Computed values

[DFT-PBEsol] tetragonal Ag1 Na1 Sb1 [P4/nmm]: electron-phonon resistivity at 300 K = 24 μΩ-cm
[r²SCAN+rVV10] VReO6 [C2]: net magnetic moment μ = 0.0 μ_B/atom
[DFT-PBEsol] rhombohedral C1 Hf2 N1 [R-3m]: heat of formation = -1.5 eV atom⁻¹
[r²SCAN with independent particles and HSE06's gap, at 589 nm] LiCa3NbN4 [P-1]: Δn at 589 nm (for hν < direct E_g) = 0.135, real part of the refractive index at 589 nm (provided the direct gap exceeds the photon energy) = 2.43
[DD-r²SCANH with spin-orbit coupling] trigonal Na2 Nb3 O9 Rb1 [P3c1]: bandgap difference (lowest direct − fundamental, DD-r2SCANH) = 0.00 eV
[DFT (r2SCAN)] hexagonal Hg2 Y1 [P6/mmm]: calculated density = 11.38 g/cc, formation energy ΔE_cp relative to the most competing phases = 8 meV per atom, cohesion energy = 2.18 eV atom⁻¹, density of states at the Fermi level = 0.52 per eV per atom
[r²SCAN+rVV10] monoclinic Cl1 Hg2 P3 [C2/c]: lowest zone-centre optical mode frequency = 35 1/cm, highest Γ-point phonon frequency including LO–TO splitting = 464 1/cm, average frequency ω_avg of the polar lattice vibrations = 89 1/cm
[DFT (r2SCAN)] orthorhombic In1 Lu1 Pb1 S4 [Pnma]: calculated E_g = 1.7 eV